DFT results

Within HSE06 on r²SCAN geometries, an O atom (bonded to 1 In, 1 Ga and 1 Zn at 1.84 to 2.15 Å) in low-density a-InGaZnO₄ model with ρ = 5.53 g·cm⁻³ (defect-free, melt-quenched sample 4) (remark: such values missed their lab check; a learned potential made the glass) is found to have a quadrupole coupling C_Q of ¹⁷O of 5.72 MHz.
A C atom (in C7H19HfN2O; bonded to 3 H and N; 3.9 Å above the adsorbate-free surface's top heavy atom) of the adsorbed product of the step O-Hf(NEtMe)3* + MeOH → O-Hf(NEtMe)2(OMe)* + HNEtMe (earlier: Hf(NEtMe)4 binds at O-H and loses NEtMe as HNEtMe) on α-cristobalite SiO2(101) with 4.9 single silanols per nm² (coverage 0.61 per nm²) was studied in r²SCAN on r²SCAN+rVV10 geometries (remark: the product may have lower forms), where its Bader charge of C (ground state) equals 0.41 e, its Bader charge of C (with the core hole, counting its charge) equals -0.74 e and its adsorbate's gain of Bader electrons with the core hole (which overstates the charge transfer) equals 0.09.